alpha-Al$_2$O$_3$ [R$\bar{3}$c], Y-Zn pair (Y$_{Al}$–Zn$_{Al}$), ground-state structure at each charge state q; DD-r2SCAN (remark: the supercell may bias an open shell's anisotropy; not checked against measurements); lowest principal value of the elastic dipole (positive if it expands the crystal) (charge +1, Fermi level at the valence band top): 28.2 eV; middle principal value of the elastic dipole (positive if it expands the crystal) (charge +1, Fermi level at the valence band top): 33.7 eV; highest principal value of the elastic dipole (positive if it expands the crystal) (charge +1, Fermi level at the valence band top): 39.6 eV
the reaction RhH(CO)4* → Rh(CO)4* + H* on Rh(111) precovered with 6.0 CO per nm², 1.01 nm² cell; RPBE//rev-vdW-DF2 (remark: a ligand is bound by another atom than usual; the layer rearranges into a higher form than its reference, and a lower one may exist); reverse activation barrier from the separately adsorbed products: 0.92 eV
isolated Al adatom at a close-packed step edge of Ta(110); PBEsol; distance to the nearest Ta atom (at the step's foot): 2.65 Å; Bader charge (at the step's foot): 0.10 e; magnitude of its Hirshfeld spin moment (at the step's foot): 0.00 μB
copper (111) (clean starting surface, added oxygen coverage 4.6 nm⁻²), recoil ejection of CuO from the surface, collective kick of the CuO unit (shared ligands in) along the surface normal, outward, 9 Cu–Cu and 2 O–Cu bonds to the surface, Cu at −1.10 Å relative to the highest atom, 0.66 nm² cell, 0 K, one 7.869 eV trajectory; r2SCAN molecular dynamics; gain in potential energy (at 13.34 fs): 0.97 eV; gain in potential energy (at 26.01 fs): 1.87 eV; gain in potential energy (at 41.71 fs): 2.39 eV; gain in potential energy (at 61.47 fs): 3.49 eV; gain in potential energy (at 81.3 fs): 3.84 eV; gain in potential energy (at 99.22 fs): 4.63 eV
α-cristobalite SiO$_2$(101) surface with 4.9 single silanol groups per nm², band of the bend of CH bonded to two C and Ru (mixed with the skeletal bend at CH bonded to two C and Ru; the 6th highest in wavenumber of 6 such; 5 modes per cell) at the reacting site after the step O-H* + RuCpEt(CO)2 → O-Ru(C5H5)(CO)2* + C2H6, lateral cell size 1.6 nm²; PBEsol (remark: such values missed their lab check in r2SCAN+rVV10; the product may have lower forms); harmonic wavenumber (intensity-weighted mean): 817 cm-1
oxidation of the Ge-Ge bond in the GeH(GeH$_3$)(OH)-GeH$_3$ cluster (a model for germanium) by CH3C(O)OOH in the presence of HF in aqueous medium, 3 additional explicit water molecules, 1 M preassociated etchant, stepwise oxidation; LC-ωPBE-D3(BJ)/SMD//B3LYP-D4 (remark: this method missed its lab check; B3LYP-D4 and ωB97M-V disagree, so the saddle may be misplaced; ωB97M-V's barriers for Ge and SiGe are far above those from measured etch rates); Gibbs energy barrier at 25 °C (largest rise from the reactants or any minimum reached first): 133.6 kJ/mol; log10 of the Eyring rate per bond in s⁻¹ (25 °C, 1 mol/L of preassociated etchant): -10.6
Re [P6$_3$/mmc], free-standing (0001) slab, 1.34 nm thick,, 6 atomic layers thick, [1$\bar{1}$00] transport direction, T = 300 K; RPBE on rescaled r2SCAN geometries (remark: not checked against measurements); ballistic conductance per width: 20.3 G₀/nm; ballistic conductance per cross-sectional area: 1.16 ×10¹⁵ S/m²; ratio to the bulk's ballistic conductance per area: 1.06; ratio to the bulk's conductivity (at the same constant relaxation time): 1.13
2H-MoSe2 (P63/mmc) with N on 1% of the Se sites (3.2×10²⁰ cm⁻³), bulk layered crystal, periodic array of neutral dopants, at the undoped r2SCAN+rVV10 lattice, no spin-orbit coupling; r2SCAN on r2SCAN+rVV10 geometries (remark: not checked against measurements); calculated band gap of the undoped host: 0.998 eV
wurtzite GaN, F-Fe pair (F$_{N}$–Fe$_{Ga}$), ground-state structure at each charge state q; HSE06 (remark: not checked against measurements); change in formation energy at a hydrostatic volume change of -1.5% (charge +1, Fermi level at the valence band top): 145 meV; change in formation energy at a hydrostatic volume change of +1.5% (charge +1, Fermi level at the valence band top): -145 meV; change in formation energy at -2% biaxial strain in the (001) plane (charge +1, Fermi level at the valence band top): 354 meV; change in formation energy at +2% biaxial strain in the (001) plane (charge +1, Fermi level at the valence band top): -268 meV; change in formation energy at -1% strain under uniaxial stress along [100] in the most favourable orientation (charge +1, Fermi level at the valence band top): 92 meV; change in formation energy at +1% strain under uniaxial stress along [100] in the most favourable orientation (charge +1, Fermi level at the valence band top): -35 meV
IrO$_2$ [P4$_2$/mnm], Ar hopping between interstitial positions, Ar at the maximum of the energy profile for [001] diffusion, with 8 O and 4 Ir as neighbors; r²SCAN (remark: rough, from a coarse k-mesh); relaxation volume: 10.2 Å³
HBr adsorbed on bare monoclinic ZrO2(001), coverage 0.93 per nm², reacted: split into Br (on Zr) and H (on O), 1 Br-H bond opened; RPBE-D3//r2SCAN+rVV10 (remark: not checked against measurements; the surface is metastable, as it has a lower form); reactive adsorption energy from the gas (negative if exothermic): -2.38 eV
AlH(CH$_3$)$_2$ on Al/Ni-terminated NiAl(110) with preadsorbed Cp (3.7 nm⁻²), simulation cell of 1.64 nm² in the surface plane; rev-vdW-DF2 (remark: the layer rearranges into a higher form than its reference, and a lower one may exist); shortest bond from adsorbate Al to surface Ni: 2.51 Å; shortest bond from adsorbate Al to surface Al: 2.85 Å; shortest bond from adsorbate H to surface Ni: 1.54 Å; longest Al-C bond length within the adsorbate: 2.01 Å; Al-H bond length within the adsorbate: 1.89 Å
aqueous cleavage of the Si-Si bond of SiF-Si at a corner of a ten-atom cage cut from silicon and capped with H, as on a (111) face (a cluster model of silicon) by water (helped by NH3), 1 M etchant, 3 more waters treated explicitly, associative channel; r2SCAN-D4/SMD//B3LYP-D4 (remark: this method missed its lab check); Gibbs energy barrier at 25 °C (largest rise from the reactants or any minimum reached first): 44.0 kJ/mol; log10 of the Eyring rate per bond in s⁻¹ (25 °C, 1 mol/L of etchant): 5.1
La-substituted polar orthorhombic HfO$_2$ with La on 6.25% of cation sites and 1.56% of the O sites vacant to compensate it, (111) film, -2% biaxial strain, Hf$_{30}$La$_2$O$_{63}$ SQS cell, homogeneous polarization switching with polar and spacer layers interchanged; r2SCAN+rVV10 (remark: this method missed its lab check; real films switch at far lower fields); intrinsic coercive field from the path's steepest slope (forward): 8.6 MV/cm; intrinsic coercive field from the path's steepest slope (backward): 8.4 MV/cm
a-InGaZnO (In:Ga:Zn = 5:1:3), O atom (bonded to 3 In at 2.03 to 2.26 Å), defect-free quenched configuration #5; HSE06 on r2SCAN geometries (remark: such values missed their lab check; a learned potential made the glass); quadrupole coupling C_Q of ¹⁷O: 4.36 MHz
amorphous In-Ga-O with In:Ga = 2:1, In atom (bonded to 6 O at 2.11 to 2.25 Å), defect-free quenched configuration #5; r²SCAN (remark: such values missed their lab check, which had only other elements; a learned potential made the glass); quadrupole coupling C_Q of ¹¹⁵In: 190 MHz; field-gradient asymmetry η: 0.76
adsorbed Mo(HI)NI on β-phase Mo$_2$N(001) with a mixed Mo–N termination; rev-vdW-DF2 (remark: some starts fell apart, so it may be short-lived); shortest bond from adsorbate Mo to surface N: 2.15 Å; shortest bond from adsorbate Mo to surface Mo: 2.29 Å; shortest bond from adsorbate I to surface Mo: 2.89 Å; shortest bond from adsorbate N to surface Mo: 2.00 Å; longest Mo-I bond length within the adsorbate: 2.91 Å; I-H bond length within the adsorbate: 1.67 Å
bare W(110) plus 14.2 F/nm², one impact of a neutral 25 eV Ar atom, incident along the normal, aimed at a point 0.1 Å from the middle of the widest gap between the top atoms, on a line that passes 1.92 Å from F 1.6 Å above the top and 1.74 Å from F 1.2 Å above the top, slab at 0 K, depths below the host's highest atom, negative above it; r2SCAN molecular dynamics (remark: one trajectory, not a mean); kinetic energy of the projectile (at 1.2 fs): 25.01 eV; kinetic energy of the projectile (at 7.1 fs): 24.88 eV; kinetic energy of the projectile (at 13 fs): 23.92 eV; kinetic energy of the projectile (at 19 fs): 20.73 eV; kinetic energy of the projectile (at 26.8 fs): 13.07 eV; kinetic energy of the projectile (at 32.8 fs): 3.03 eV
SiH$_4$ on nickel-terminated δ-Ni$_2$Si(100) (axes b < a < c) with a pre-existing CH$_2$CHCH$_2$ coverage of 2.9 per nm², simulation cell of 1.05 nm² in the surface plane; rev-vdW-DF2 (remark: this method missed its lab check on clean surfaces; the layer rearranges into a higher form than its reference, and a lower one may exist); adsorption energy (negative if bound): -1.27 eV; change in adsorption energy from the clean surface (positive if weaker): 0.43 eV
H$_3$O⁺-assisted cleavage of the Sc–O bond by HF in water for the Sc(OH)$_2$(H$_2$O)-OSc(OH)$_2$(H$_2$O) cluster model of Sc$_2$O$_3$, with 3 extra waters treated explicitly, 1 mol L⁻¹ preassembled etchant, metal first coordinates the incoming group; r2SCAN-D4/SMD//B3LYP-D4 (remark: this method missed its lab check; includes the metal's uptake of water; the metal may hold too few waters; forms with a further bridge, which can be much lower, were left out); Gibbs energy of the reactant complex relative to the separated reactants (25 °C): -156.7 kJ/mol; Gibbs energy of the first transition state relative to the separated reactants (Sc-F forms, 25 °C): -135.1 kJ/mol; Gibbs energy of the second transition state relative to the separated reactants (Sc-O breaks, 25 °C): -140.9 kJ/mol; Gibbs energy of the product complex relative to the separated reactants (25 °C): -175.0 kJ/mol
amorphous Ga-Zn-O with Ga:Zn = 1:5, Zn atom (with a share of the trapped electrons; neighbours O at 1.96, 1.97 and 2.04 Å; nearest metal Zn at 2.51 Å; 1.63 Å from the defect) at an O vacancy (charge 0; the missing O was bonded to 1 Ga and 3 Zn; nearest metals Zn at 1.5 Å, Zn at 1.6 Å, Zn at 1.6 Å, Ga at 2.6 Å and Zn at 3.2 Å); HSE06 ΔSCF on r2SCAN geometries (remark: not checked against measurements; a learned potential made the glass); core-level Zn 2p binding-energy shift (relative to its element's mean in the defect-free film): -0.37 eV
clean (0001) surface of cobalt, surface Co atom (bonded to 9 Co, and to Ga of the adsorbate; level with the adsorbate-free surface's top heavy atom; one of 3 alike) beside reacted GaCl3 (split into ClGa (on Co) and 2 × Cl (on Co)), coverage 1.19 × 10¹⁴ cm⁻²; r2SCAN on r2SCAN+rVV10 geometries (remark: other products may be lower); Bader charge of Co (ground state): -0.11 e; Bader charge of Co (with the core hole, counting its charge): -0.19 e; local spin moment of Co (ground state): 1.70 μB; local spin moment of Co (with the core hole): 0.40 μB
PbSnSSe in SnS-type monolayer form, Sn and S up, Pb and Se down, homogeneous polarization reversal with the lattice held fixed, at the saddle point; r2SCAN+rVV10 (remark: not checked against measurements); Pb-S distance (Pb with 5 neighbors): 2.65 Å; shortest Pb-Se distance (Pb with 5 neighbors): 2.99 Å; longest Pb-Se distance (Pb with 5 neighbors): 3.09 Å; Sn-Se distance (Sn with 5 neighbors): 2.69 Å; shortest Sn-S distance (Sn with 5 neighbors): 2.78 Å; longest Sn-S distance (Sn with 5 neighbors): 3.34 Å
single Ag atom on a pristine 2D InSe sheet, one monolayer thick and freestanding; r2SCAN+rVV10 (remark: this method missed its lab check); binding energy (at its deepest site, against the free atom, positive if bound): 1.04 eV